DFT results

a single Mo adatom at a close-packed step, with Ag in every second site of its edge, of Mo(110) by transition-state theory on r2SCAN+rVV10 (remark: this method missed its lab check on barriers; the adatom is metastable, as it's lower once it enters or rearranges the surface; the slab's magnetism may be an artefact; the added element's arrangement is assumed; the prefactor is assumed, and may be tenfold off) -> rate per path of descending the step by exchange (25 °C) 150000 s⁻¹, rate per path of descending the step by exchange (100 °C) 4e+06 s⁻¹, rate per path of descending the step by exchange (250 °C) 1.7e+08 s⁻¹, rate per path of descending the step by exchange (400 °C) 1.4e+09 s⁻¹
AlN (10-10) face with all top aluminum sites singly occupied by NH2 and all top nitrogen sites singly occupied by hydrogen, surface N atom (bonded to 3 Al, and to Hf of the adsorbate; 1.8 Å below the adsorbate-free surface's top heavy atom) beside the adsorbed product of the step N-H* + N-Hf(NH2)3* → (N)2Hf(NH2)2* + NH3 (earlier: HfCl4 binds at N-H and loses Cl as HCl, then NH3 replaces the grafted group's Cl with NH2, releasing HCl (three times)), coverage 1.08 per nm² by r2SCAN+rVV10 (remark: the product may have lower forms) -> shortest bond length N-Al 1.85 Å, longest bond length N-Al 1.90 Å, bond length N-Hf (to the adsorbate) 2.18 Å
near-interface N vacancy in SiO2/Si3N4, 0.7 Å into the amorphous Si3N4 from interface 1, at a site bonded to 3 Si by TASK (remark: one site in one model; a metastable level in HSE06; the defect moves or rebonds away from this site; the same calculation in HSE06 missed its lab check) -> transition level above valence band of amorphous Si3N4 (+1/0) 2.62 eV
the gas-phase dissociative electron attachment e⁻ + InClBr → InBr + Cl⁻ by CCSD(T)//ωB97X-D3(BJ) (remark: not checked against measurements) -> thermochemical threshold energy at 0 K -1.70 eV
tetragonal Sn3Sr5 (space group I4/mcm), r2SCAN structure by PBEsol + Boltzmann transport with a constant relaxation time (remark: the same calculation in r2SCAN missed its lab check on Hall coefficients for a constant mean free path; the structure isn't fully relaxed; a component's sign depends on the scattering that is assumed) -> ordinary weak-field Hall coefficient at 295 K (negative if electron-like) (field along a) -148 ×10⁻¹⁰ m³/C, ordinary weak-field Hall coefficient at 295 K (negative if electron-like) (field along c) -117 ×10⁻¹⁰ m³/C, ordinary weak-field Hall coefficient at 295 K (negative if electron-like) (averaged over directions) -137 ×10⁻¹⁰ m³/C
cubic AlRu (space group Pm-3m), in uniaxial strain normal to (100), lateral lattice held by r²SCAN (remark: run without spin, though a magnetic state lies lower at the highest stress; past the first instability in r2SCAN) -> shortest Ru-Al distance (among the unstrained crystal's neighbours, at the highest stress) 2.8 Å, longest Ru-Al distance (among the unstrained crystal's neighbours, at the highest stress) 2.80 Å
H-terminated Si(100)-(2×1) (one H per dimer atom), Si atom (in Cl2Si; bonded to 2 Cl, and to 2 Si of the surface) of reacted SiCl2 (inserted into a surface Si-Si bond), coverage 0.85 per nm² by r2SCAN+rVV10 (remark: other products may be lower) -> shortest bond length Si-Cl 2.06 Å, longest bond length Si-Cl 2.09 Å, shortest bond length Si-Si (to the surface) 2.25 Å, longest bond length Si-Si (to the surface) 2.36 Å, height above the adsorbate-free surface's top heavy atom 1.0 Å
C (space group Fd-3m), Ni on C's site, in its lowest form at each charge by HSE -> relaxation volume (charge +1, Fermi level at the valence band top) 7.6 Å³, relaxation volume (charge +1, Fermi level at the conduction band bottom) 8.4 Å³, slope of the formation energy with tensile biaxial strain in the (001) plane (charge +1, Fermi level at the valence band top, minimum over orientations) -454 meV/%, slope of the formation energy with tensile biaxial strain in the (001) plane (charge +1, Fermi level at the valence band top, maximum over orientations) -360 meV/%, slope of the formation energy with tensile strain under uniaxial stress along [110] (charge +1, Fermi level at the valence band top, minimum over orientations) -304 meV/%, slope of the formation energy with tensile strain under uniaxial stress along [110] (charge +1, Fermi level at the valence band top, maximum over orientations) -145 meV/%
amorphous In-Ga-Zn-O (In:Ga:Zn = 5:1:3), O atom (neighbours Ga at 1.85 Å (which has 4 O), In at 2.06 Å (4 O), In at 2.14 Å (5 O); 2.52 Å from the defect) at an O vacancy (charge 0; the missing O was bonded to 4 In; nearest metals In at 1.8 Å, In at 2.2 Å, In at 2.3 Å, In at 2.5 Å and In at 3.7 Å) by LAK ΔSCF on r2SCAN geometries (remark: not checked against measurements; a learned potential made the glass) -> core-level O 1s binding-energy shift (relative to its element's mean in the defect-free film) 0.17 eV
gas-phase oxidative addition Rh(C2H4)2(acac) + HCl → RhH(C2H4)2(acac)Cl, acac: acetylacetonate by ωB97M-V//ωB97X-D3(BJ) (remark: this method missed its lab check on activation energies) -> activation enthalpy at 298 K (from separated reactants, singlet path) 62.9 kJ/mol
bare germanium (001) wafer surface, 2×1 reconstructed, reaction PH3(g) → PH2* + H* (dissociative adsorption; PH2 goes to the Ge atom and H to the Sn atom) at the two atoms of one dimer (bare Ge and bare Sn), 2.56 nm² cell by r2SCAN+rVV10 -> length of the new P-Ge bond in the product 2.34 Å, length of the new H-Sn bond in the product 1.72 Å
clean (010) face of orthorhombic NiSi (Pnma, shortest axis b), N atom (bonded to H and 2 C, and to Si of the surface) of intact adsorbed HNEtMe, coverage 0.89 per nm² by RPBE ΔSCF on r2SCAN+rVV10 geometries (remark: not checked against measurements; the thin slab distorts; the surface is metastable, as it has a lower form) -> core-level N 1s binding-energy shift (relative to N bonded to H and 2 C in gaseous HNEtMe, after adding the adsorbate-free surface's work function) 0.82 eV
e + AlH2Cl → Cl + AlH2+ + 2e (dissociative ionization, gas phase) by ωB97M-V//ωB97X-D3(BJ) (remark: not checked against measurements) -> thermochemical threshold energy at 0 K 12.18 eV
amorphous In-Ga-Zn-O (In:Ga:Zn = 1:1:4), O atom (bonded to 1 In and 3 Zn; 3.40 Å from the defect) at an O vacancy (charge 0; the missing O was bonded to 1 In, 1 Ga and 1 Zn; nearest metals Ga at 1.4 Å, In at 1.8 Å, Zn at 2.5 Å, In at 3.5 Å and In at 3.5 Å) by LAK on r2SCAN geometries (remark: such values missed their lab check; a learned potential made the glass) -> quadrupole coupling C_Q of ¹⁷O 2.95 MHz
threefold-coordinated Si atom bonded to two Si and one O, close to the HfSiO4/Si(001) interface, 0.6 Å into the Si from interface 2, the lower (001) face of Si against HfSiO4, total charge 0, reaction: Si-H → bare Si + H in a nearby bond by HSE (remark: one path at one site in one model; this method missed its lab check) -> forward barrier 2.75 eV
anatase TiO2 with 4 F for O and 1 Ti vacancy in 16 formula units, lowest arrangement found, stress-free, space group C2, the ideal anatase cell's axes a ≤ b by r2SCAN+rVV10 (remark: not checked against measurements) -> lattice constant a 3.791 Å, lattice constant b 3.791 Å, lattice constant c 9.436 Å, volume per formula unit 33.90 Å³, largest deviation of a cell angle from 90° 0.2 degrees
SiI3OH* → SiI2OH* + I* on the Mo/Si-terminated (110) surface of tetragonal MoSi2 by rev-vdW-DF2 (remark: this method missed its lab check; the barrier may be too low, as DFT didn't follow the whole path) -> activation barrier from the adsorbed reactant 0.13 eV, energy of the transition state relative to the gas-phase reactant -2.89 eV
orthorhombic TiSi2 (space group Fddd), Cl_i migration, at rest Cl takes a site of Si and pushes that atom out, with a the shortest axis and c the longest, in the fastest direction, along [001] by PBEsol + harmonic transition-state theory on rescaled r2SCAN geometries and vibrations (remark: not checked against measurements; most of the impurity would be trapped at vacancies, so a measured diffusivity would be lower) -> log10 of the diffusivity in m²/s (100 °C) -20.3, log10 of the diffusivity in m²/s (400 °C) -14.5, log10 of the diffusivity in m²/s (800 °C) -11.8, activation energy of diffusion (Arrhenius slope at 400 °C) 0.96 eV, log10 of the diffusion prefactor D0 in m²/s (400 °C) -7.3
monoclinic ZrO2, space group P21/c, doped with indium (12.5% of cation sites) and containing 3.12% compensating oxygen vacancies, stress-free, one quasi-random Zr28In4O62 cell by r2SCAN+rVV10 -> monoclinic angle 99.1 degrees, volume per cation site 35.40 Å³
amorphous In-Ga-Zn-O (In:Ga:Zn = 3:1:2), In atom (bonded to 6 O at 2.06 to 2.53 Å), defect-free, quenched sample 6 by LAK on r2SCAN geometries (remark: such values missed their lab check, which had only other elements; a learned potential made the glass) -> quadrupole coupling C_Q of ¹¹⁵In -109 MHz
the reaction Ir(MeCp)(cod)* → Ir(cod)* + (MeCp)* on Ir(111) precovered with 0.6 (MeCp) per nm², 1.61 nm² cell, cod: 1,5-cyclooctadiene by rev-vdW-DF2 (remark: the saddle is mainly another motion than the bond's breaking) -> Ir-C distance in the transition state (breaking bond) 2.27 Å, magnitude of the transition state's imaginary frequency (rigid slab) 60 cm-1, net Bader charge on the adsorbate in the transition state 0.32 e, zero-point correction to the forward barrier -0.13 eV
gaseous carbon monoxide (CO), C atom (bonded to O), isolated molecule by r2SCAN+rVV10 -> bond length C-O 1.13 Å
amorphous form of InGaZnO4, O atom (bonded to 1 In and 2 Ga; 3.35 Å from the defect) at an O vacancy holding one H (charge +1; as H on metal; the missing O was bonded to 1 In, 1 Ga and 2 Zn; nearest metals Ga at 1.9 Å, In at 2.3 Å, Zn at 2.6 Å, Zn at 3.1 Å and In at 3.6 Å) by HSE06 on r2SCAN geometries (remark: such values missed their lab check; a learned potential made the glass; includes a lasting rearrangement of the glass) -> quadrupole coupling C_Q of ¹⁷O 4.36 MHz
Y in place of Al at the 180° domain wall on (21-30) in wurtzite AlN, an IDB* with a kink every 2½ cells, whose step moves those kinks, charge 0, one defect per 82 Å² of wall by r2SCAN on r2SCAN+rVV10 geometries (remark: not checked against measurements) -> binding energy to the wall (positive if they attract) 0.062 eV, size of its energy difference between the two domains 0.000 eV
clean (110)-oriented NiAl surface, Cl atom (bonded to Al and 2 Ni of the surface) of reacted MoOCl4 (split into Cl3MoO (on Al and Ni) and Cl (on Al and Ni)), coverage 1.08 per nm² by r2SCAN on r2SCAN+rVV10 geometries (remark: other products may be lower) -> Bader charge of Cl (ground state) -0.70 e, Bader charge of Cl (with the core hole, counting its charge) -0.13 e, adsorbate's gain of Bader electrons with the core hole (which overstates the charge transfer) 0.51
Sr3Ti2O7 in the Ruddlesden-Popper structure with 2 substitutional Ca on the Sr sublattice per 2-formula-unit cell, lowest arrangement found, stress-free, space group Cc by r2SCAN+rVV10 (remark: not checked against measurements) -> mean bond length of Ca 2.462 Å, shortest bond of Ca 2.350 Å, effective coordination number of Ca 6.5, largest displacement of Ca from its ideal site 0.18 Å, mean bond length of Sr 2.667 Å, shortest bond of Sr 2.384 Å
formation of the SnH2(OH)⁺/OH⁻ ion pair in electron collisions with free SnH2(OH)2 molecules by CCSD(T)//ωB97X-D3(BJ) (remark: not checked against measurements) -> thermochemical threshold energy at 0 K 9.72 eV
Ru(MeCp) adsorbed on Ru(0001) by rev-vdW-DF2 -> shortest bond from adsorbate Ru to surface Ru 2.44 Å, longest Ru-C bond length within the adsorbate 2.30 Å, longest C-C bond length within the adsorbate 1.49 Å
P substituting for Al at the RuAl(110)/Si-terminated 3C-SiC(111) coincidence interface, one solute atom per 1.64 nm², matched at 13:20 surface cells, rotated by 16.1°, SiC strained by 0.8% and -1.3% by r²SCAN (remark: this method missed its lab check; an idealized interface, with no sites tried inside the SiC; the host has moments that may be an artifact; includes a transfer of charge that parted faces wouldn't have) -> Rice-Wang change in the work of separation per solute atom (negative if embrittling) (solute on the SiC fracture surface) 1.78 eV, change in the work of separation per area (solute on the SiC fracture surface) 0.17 J/m²
amorphous SiO2 film surface carrying 4.1 fluorine atoms per nm², ligand transfer F* + AlCl(CH3)2 → CH3* + AlFCl(CH3), which hands CH3 to a top Si atom (originally bonded to 3 O and 1 F), 1.45 nm² cell by rev-vdW-DF2//r2SCAN+rVV10 (remark: not checked against measurements; one patch of a glass that a learned potential made) -> adsorption energy before reaction (negative if bound) -0.65 eV, reaction energy (from the separated reactants to the separated products) -0.60 eV, reaction energy (from the separated reactants to the adsorbed products, before desorption) -1.16 eV, desorption energy of the gaseous product 0.56 eV
Sr and Zr co-doped wurtzite AlN (12.5% and 12.5% of cation sites, respectively), stress-free, one quasi-random Al36Sr6Zr6N48 cell by r2SCAN+rVV10 (remark: not checked against measurements) -> lattice constant a 3.277 Å, lattice constant c 5.166 Å
cubic Al2Pt (space group Fm-3m), V_Pt defect by PBEsol + dilute-defect thermodynamics (remark: the same calculation in r2SCAN missed its lab check on diffusion in compounds) -> effective (Arrhenius) formation energy at 300 °C (stoichiometric crystal) 1.59 eV, effective (Arrhenius) formation energy at 300 °C (0.2 at.% excess Al) 0.88 eV, effective (Arrhenius) formation energy at 300 °C (0.2 at.% excess Pt) 1.95 eV